We ran binary-encounter-Bethe (BEB) theory on G0W0 levels//ωB97X-D3(BJ) on gaseous LuS (name: lutetium monosulfide) (remark: not checked against measurements) and found that its maximum of the total ionization cross section σ_ion(E) for electron collisions is 10.6 Å² and its electron energy E_max at peak ionization cross section is 56 eV.
We ran binary-encounter-Bethe (BEB) theory on G0W0 levels//ωB97X-D3(BJ) on gaseous Sn(SiH3)4 (name: tetrakis(silyl)tin) (remark: this method missed its lab check) and found that its maximum of the total ionization cross section σ_ion(E) for electron collisions is 23.8 Å².
When gaseous GaCpMe (name: (cyclopentadienyl)(methyl)gallium) is calculated with binary-encounter-Bethe (BEB) theory on Hartree-Fock orbitals with an ωB97M-V threshold (remark: this method missed its lab check), the maximum of the total ionization cross section σ_ion(E) for electron collisions is 17.3 Å².
When gaseous AlMe(Me-amd) (name: (N,N'-dimethylacetamidinato)(methyl)aluminium) is calculated with binary-encounter-Bethe (BEB) theory on Hartree-Fock orbitals with an ωB97M-V threshold (remark: this method missed its lab check), the maximum of the total ionization cross section σ_ion(E) for electron collisions is 20.2 Å².
When gaseous SnCl(OMe) (name: chloro(methoxo)tin) is calculated with binary-encounter-Bethe (BEB) theory on G0W0 levels//ωB97X-D3(BJ) (remark: this method missed its lab check), the maximum of the total ionization cross section σ_ion(E) for electron collisions is 12.5 Å².
We ran binary-encounter-Bethe (BEB) theory on G0W0 levels//ωB97X-D3(BJ) on gaseous ScMe2 (name: dimethylscandium) (remark: not checked against measurements) and found that its maximum of the total ionization cross section σ_ion(E) for electron collisions is 12.2 Å² and its electron energy E_max at peak ionization cross section is 64 eV.
We ran binary-encounter-Bethe (BEB) theory on G0W0 levels//ωB97X-D3(BJ) on gaseous Co(CO)(NO)(OH2) (name: aqua(carbonyl)(nitrosyl)cobalt) (remark: not checked against measurements; spin-contaminated) and found that its maximum of the total ionization cross section σ_ion(E) for electron collisions is 13.8 Å² and its electron energy E_max at peak ionization cross section is 98 eV.
We ran binary-encounter-Bethe (BEB) theory on G0W0 levels//ωB97X-D3(BJ) on gaseous SOCl2 (name: thionyl chloride) (remark: this method missed its lab check) and found that its maximum of the total ionization cross section σ_ion(E) for electron collisions is 11.1 Å².
We ran binary-encounter-Bethe (BEB) theory on Hartree-Fock orbitals with an ωB97M-V threshold on gaseous BF(OH2) (name: aquafluoroboron) (remark: this method missed its lab check) and found that its maximum of the total ionization cross section σ_ion(E) for electron collisions is 5.03 Å².
When gaseous SbH2(SMe) (name: dihydrido(methanethiolato)antimony) is calculated with binary-encounter-Bethe (BEB) theory on G0W0 levels//ωB97X-D3(BJ) (remark: this method missed its lab check), the maximum of the total ionization cross section σ_ion(E) for electron collisions is 13.2 Å².
We ran binary-encounter-Bethe (BEB) theory on G0W0 levels//ωB97X-D3(BJ) on gaseous SnH(NMe2)2 (name: bis(dimethylamido)hydridotin) (remark: this method missed its lab check) and found that its maximum of the total ionization cross section σ_ion(E) for electron collisions is 22.5 Å².
We ran binary-encounter-Bethe (BEB) theory on Hartree-Fock orbitals with an ωB97M-V threshold on gaseous PH(CF3) (name: hydrido(trifluoromethyl)phosphorus) (remark: this method missed its lab check) and found that its maximum of the total ionization cross section σ_ion(E) for electron collisions is 7.44 Å².
We ran binary-encounter-Bethe (BEB) theory on G0W0 levels//ωB97X-D3(BJ) on gaseous Mo(CO)4(N2) (name: tetracarbonyl(dinitrogen)molybdenum) (remark: not checked against measurements) and found that its maximum of the total ionization cross section σ_ion(E) for electron collisions is 21.3 Å² and its electron energy E_max at peak ionization cross section is 86 eV.
We ran binary-encounter-Bethe (BEB) theory on G0W0 levels//ωB97X-D3(BJ) on gaseous Zr(OMe)4(NHMe2) (name: (dimethylamine)tetramethoxozirconium) (remark: not checked against measurements) and found that its maximum of the total ionization cross section σ_ion(E) for electron collisions is 34.2 Å² and its electron energy E_max at peak ionization cross section is 79 eV.
When gaseous TiCl3(dmp) (name: trichloro(3-dimethylaminopropyl)titanium) is calculated with binary-encounter-Bethe (BEB) theory on Hartree-Fock orbitals with an ωB97M-V threshold (remark: not checked against measurements), the maximum of the total ionization cross section σ_ion(E) for electron collisions is 26.7 Å² and the electron energy E_max at peak ionization cross section is 76 eV.
We ran binary-encounter-Bethe (BEB) theory on Hartree-Fock orbitals with an ωB97M-V threshold on gaseous SbH2(NMe2) (name: (dimethylamido)dihydridoantimony) (remark: this method missed its lab check) and found that its maximum of the total ionization cross section σ_ion(E) for electron collisions is 13.2 Å².